DFT results

| Compound | System | Functional | Remark | Result |
|---|---|---|---|---|
| a 2-atom Au cluster on bare Si(100), with buckled dimers (p(2×2)) | lowest form found, unreacted with the surface | HSE06+D3(BJ)//r2SCAN+rVV10 | the same calculation in r2SCAN+rVV10 missed its lab check; may include a change of the surface itself; a much lower form may have been missed; the program warned about an electronic state | island binding energy per atom with respect to well-separated adatoms (> 0 if bound) 0.06 eV; reaction energy for cluster(N) → cluster(N−1) + isolated adatom, all adsorbed 0.13 eV; E$_b$ = (E$_{slab}$ + n E$_{atom}$ − E$_{cluster}$/slab)/n 3.45 eV |
| Pd3 cluster adsorbed on monolayer WSe$_2$ | best structure from the search, no reaction with the substrate | r2SCAN+rVV10 | this method missed its lab check | island binding energy per atom with respect to well-separated adatoms (> 0 if bound) 0.23 eV; reaction energy for cluster(N) → cluster(N−1) + isolated adatom, all adsorbed 0.56 eV; E$_b$ = (E$_{slab}$ + n E$_{atom}$ − E$_{cluster}$/slab)/n 2.48 eV |
| cluster of 6 ruthenium atoms on the (101) face of α-cristobalite SiO$_2$ bearing 4.9 silicon-bound CH$_3$ groups per square nanometer | best structure from the search, no reaction with the substrate | HSE06+D3(BJ)//r2SCAN+rVV10 | the same calculation in r2SCAN+rVV10 missed its lab check; rests on an intact structure that is metastable against reacting with the surface; the program warned about an electronic state | island binding energy per atom with respect to well-separated adatoms (> 0 if bound) 2.24 eV; splitting energy into 4-atom + 2-atom adsorbed clusters 4.80 eV |
| supported Cu_6 cluster on surface-fluorinated α-Al$_2$O$_3$(0001) carrying 15.3 bridge-bonded F atoms/nm² | best structure from the search, no reaction with the substrate | rev-vdW-DF2 | the same calculation in r2SCAN+rVV10 missed its lab check | island binding energy per atom with respect to well-separated adatoms (> 0 if bound) 1.84 eV; reaction energy for cluster(N) → cluster(N−1) + isolated adatom, all adsorbed 2.81 eV; formation energy per metal atom (reference: bulk metal) 1.65 eV; E$_b$ = (E$_{slab}$ + n E$_{atom}$ − E$_{cluster}$/slab)/n 1.95 eV; splitting energy into 4-atom + 2-atom adsorbed clusters 2.69 eV; splitting energy into 3-atom + 3-atom adsorbed clusters 3.86 eV |
| a 4-atom Ta cluster on Ru(0001) | lowest form found, unreacted with the surface | r2SCAN+rVV10 | this method missed its lab check | island binding energy per atom with respect to well-separated adatoms (> 0 if bound) -0.12 eV; reaction energy for cluster(N) → cluster(N−1) + isolated adatom, all adsorbed -0.21 eV; formation energy per metal atom (reference: bulk metal) 0.37 eV; E$_b$ = (E$_{slab}$ + n E$_{atom}$ − E$_{cluster}$/slab)/n 7.93 eV; splitting energy into 2-atom + 2-atom adsorbed clusters -0.06 eV |
| cluster of 4 Mn atoms on the clean (100) surface of distorted cubic TaN | best structure from the search, no reaction with the substrate | r2SCAN+rVV10 | this method missed its lab check; rests on an intact structure that is metastable against reacting with the surface; the slab's magnetism may be an artefact; a soft, vacancy-free slab, unlike the real crystal | island binding energy per atom with respect to well-separated adatoms (> 0 if bound) 0.60 eV; reaction energy for cluster(N) → cluster(N−1) + isolated adatom, all adsorbed 0.62 eV; E$_b$ = (E$_{slab}$ + n E$_{atom}$ − E$_{cluster}$/slab)/n 2.72 eV; splitting energy into 2-atom + 2-atom adsorbed clusters 0.60 eV |
| Mn_3/TiN(100) (clean surface) | best structure from the search, no reaction with the substrate | DFT (PBEsol) | the same calculation in r2SCAN+rVV10 missed its lab check; its magnetic state differs between methods | island binding energy per atom with respect to well-separated adatoms (> 0 if bound) 0.77 eV; reaction energy for cluster(N) → cluster(N−1) + isolated adatom, all adsorbed 1.03 eV; E$_b$ = (E$_{slab}$ + n E$_{atom}$ − E$_{cluster}$/slab)/n 2.62 eV |
| Ru_2 on clean rutile TiO$_2$(110) | best structure from the search, no reaction with the substrate | DFT (PBEsol) | the same calculation in r2SCAN+rVV10 missed its lab check; depends on the slab's thickness | island binding energy per atom with respect to well-separated adatoms (> 0 if bound) 1.24 eV; reaction energy for cluster(N) → cluster(N−1) + isolated adatom, all adsorbed 2.47 eV; formation energy per metal atom (reference: bulk metal) 3.23 eV; E$_b$ = (E$_{slab}$ + n E$_{atom}$ − E$_{cluster}$/slab)/n 4.54 eV |
| a 3-atom Ni cluster on monolayer h-BN | lowest form found, unreacted with the surface | rev-vdW-DF2 | the same calculation in r2SCAN+rVV10 missed its lab check; a cluster changed between flat and heaped in this method | island binding energy per atom with respect to well-separated adatoms (> 0 if bound) 1.22 eV; reaction energy for cluster(N) → cluster(N−1) + isolated adatom, all adsorbed 2.25 eV; formation energy per metal atom (reference: bulk metal) 2.52 eV |
| a 5-atom Re cluster on W(110) | lowest form found, unreacted with the surface | DFT (PBEsol) | the same calculation in r2SCAN+rVV10 missed its lab check | island binding energy per atom with respect to well-separated adatoms (> 0 if bound) 0.27 eV; reaction energy for cluster(N) → cluster(N−1) + isolated adatom, all adsorbed 0.36 eV; formation energy per metal atom (reference: bulk metal) 0.89 eV; E$_b$ = (E$_{slab}$ + n E$_{atom}$ − E$_{cluster}$/slab)/n 7.89 eV; splitting energy into 3-atom + 2-atom adsorbed clusters 1.03 eV |
| Ag_4/MgO(100) (clean surface) | best structure from the search, no reaction with the substrate | r2SCAN+rVV10 | this method missed its lab check | island binding energy per atom with respect to well-separated adatoms (> 0 if bound) 0.96 eV; reaction energy for cluster(N) → cluster(N−1) + isolated adatom, all adsorbed 1.55 eV; formation energy per metal atom (reference: bulk metal) 1.46 eV; E$_b$ = (E$_{slab}$ + n E$_{atom}$ − E$_{cluster}$/slab)/n 1.72 eV; splitting energy into 2-atom + 2-atom adsorbed clusters 1.03 eV |
| clean m-HfO$_2$($\bar{1}$11) surface with an adsorbed Ir_3 cluster | best structure from the search, no reaction with the substrate | DFT (PBEsol) | the same calculation in r2SCAN+rVV10 missed its lab check; rests on an intact structure that is metastable against reacting with the surface | island binding energy per atom with respect to well-separated adatoms (> 0 if bound) 1.90 eV; reaction energy for cluster(N) → cluster(N−1) + isolated adatom, all adsorbed 3.03 eV; formation energy per metal atom (reference: bulk metal) 2.97 eV; E$_b$ = (E$_{slab}$ + n E$_{atom}$ − E$_{cluster}$/slab)/n 5.41 eV |
| Ta5 cluster adsorbed on monolayer MoS$_2$ | best structure from the search, no reaction with the substrate | DFT (PBEsol) | the same calculation in r2SCAN+rVV10 missed its lab check; rests on an intact structure that is metastable against reacting with the surface | island binding energy per atom with respect to well-separated adatoms (> 0 if bound) 2.59 eV; reaction energy for cluster(N) → cluster(N−1) + isolated adatom, all adsorbed 3.11 eV; formation energy per metal atom (reference: bulk metal) 2.68 eV; E$_b$ = (E$_{slab}$ + n E$_{atom}$ − E$_{cluster}$/slab)/n 6.26 eV |
| Mn_5/GaN(10$\bar{1}$0) (clean surface) | best structure from the search, no reaction with the substrate | DFT (PBEsol) | the same calculation in r2SCAN+rVV10 missed its lab check | island binding energy per atom with respect to well-separated adatoms (> 0 if bound) 0.65 eV; reaction energy for cluster(N) → cluster(N−1) + isolated adatom, all adsorbed 1.03 eV; E$_b$ = (E$_{slab}$ + n E$_{atom}$ − E$_{cluster}$/slab)/n 3.17 eV; splitting energy into 3-atom + 2-atom adsorbed clusters 1.90 eV |
| Mo_2 on tetragonal W$_2$N (β-Mo$_2$N type), clean (001) surface | best structure from the search, no reaction with the substrate | RPBE | the same calculation in r2SCAN+rVV10 missed its lab check; rests on an intact structure that is metastable against reacting with the surface; the surface is metastable, as it has a lower form | island binding energy per atom with respect to well-separated adatoms (> 0 if bound) 0.22 eV; reaction energy for cluster(N) → cluster(N−1) + isolated adatom, all adsorbed 0.45 eV; formation energy per metal atom (reference: bulk metal) 1.61 eV; E$_b$ = (E$_{slab}$ + n E$_{atom}$ − E$_{cluster}$/slab)/n 4.05 eV |
| a 4-atom W cluster on β-Si3N4(10-10) with 4.5 NH2 and 4.5 NH per nm² | lowest form found, unreacted with the surface | r2SCAN+rVV10 | this method missed its lab check; may include a change of the surface itself; rests on an intact structure that is metastable against reacting with the surface | island binding energy per atom with respect to well-separated adatoms (> 0 if bound) 3.31 eV; reaction energy for cluster(N) → cluster(N−1) + isolated adatom, all adsorbed 4.89 eV |
| a 5-atom Sn cluster on Mo(110) | lowest form found, unreacted with the surface | DFT (PBEsol) | the same calculation in r2SCAN+rVV10 missed its lab check | island binding energy per atom with respect to well-separated adatoms (> 0 if bound) 0.12 eV; reaction energy for cluster(N) → cluster(N−1) + isolated adatom, all adsorbed 0.03 eV; splitting energy into 3-atom + 2-atom adsorbed clusters -0.02 eV |
| Au_4/TiC(100) (clean surface) | best structure from the search, no reaction with the substrate | DFT (PBEsol) | the same calculation in r2SCAN+rVV10 missed its lab check | island binding energy per atom with respect to well-separated adatoms (> 0 if bound) 0.67 eV; reaction energy for cluster(N) → cluster(N−1) + isolated adatom, all adsorbed 0.73 eV; formation energy per metal atom (reference: bulk metal) 0.62 eV; E$_b$ = (E$_{slab}$ + n E$_{atom}$ − E$_{cluster}$/slab)/n 3.11 eV; splitting energy into 2-atom + 2-atom adsorbed clusters 1.29 eV |
| Bi5 cluster on Ta(110) | best structure from the search, no reaction with the substrate | DFT (PBEsol) | the same calculation in r2SCAN+rVV10 missed its lab check; a larger cell may hold a lower, longer shape | island binding energy per atom with respect to well-separated adatoms (> 0 if bound) 0.07 eV; reaction energy for cluster(N) → cluster(N−1) + isolated adatom, all adsorbed -0.01 eV; E$_b$ = (E$_{slab}$ + n E$_{atom}$ − E$_{cluster}$/slab)/n 4.48 eV; splitting energy into 3-atom + 2-atom adsorbed clusters -0.03 eV |
| Mg3 cluster on Cu(111) | best structure from the search, no reaction with the substrate | DFT (PBEsol) | the same calculation in r2SCAN+rVV10 missed its lab check | island binding energy per atom with respect to well-separated adatoms (> 0 if bound) -0.05 eV; reaction energy for cluster(N) → cluster(N−1) + isolated adatom, all adsorbed 0.02 eV; formation energy per metal atom (reference: bulk metal) -0.19 eV; E$_b$ = (E$_{slab}$ + n E$_{atom}$ − E$_{cluster}$/slab)/n 1.90 eV |
| a 5-atom Au cluster on bare GaAs(110) | lowest form found, unreacted with the surface | rev-vdW-DF2 | the same calculation in r2SCAN+rVV10 missed its lab check; may include a change of the surface itself; a larger cell may hold a lower, longer shape; the flat form isn't level | island binding energy per atom with respect to well-separated adatoms (> 0 if bound) 0.48 eV; reaction energy for cluster(N) → cluster(N−1) + isolated adatom, all adsorbed 0.43 eV; formation energy per metal atom (reference: bulk metal) 0.64 eV; E$_b$ = (E$_{slab}$ + n E$_{atom}$ − E$_{cluster}$/slab)/n 2.73 eV; splitting energy into 3-atom + 2-atom adsorbed clusters -0.03 eV |
| Co4 cluster adsorbed on monolayer MoSe$_2$ | best structure from the search, no reaction with the substrate | DFT (PBEsol) | the same calculation in r2SCAN+rVV10 missed its lab check; rests on an intact structure that is metastable against reacting with the surface | island binding energy per atom with respect to well-separated adatoms (> 0 if bound) 0.63 eV; reaction energy for cluster(N) → cluster(N−1) + isolated adatom, all adsorbed 1.28 eV; formation energy per metal atom (reference: bulk metal) 2.26 eV; E$_b$ = (E$_{slab}$ + n E$_{atom}$ − E$_{cluster}$/slab)/n 3.56 eV; splitting energy into 2-atom + 2-atom adsorbed clusters 1.17 eV |